When Ti6MnFe5 in Cmmm is calculated with r²SCAN, the V/N is 12.7 Å³ per atom.
We ran r2SCAN+rVV10 on orthorhombic Fr$_2$CoCrS$_4$ in Fddd and found that its V/N is 29.5 Å³ per atom.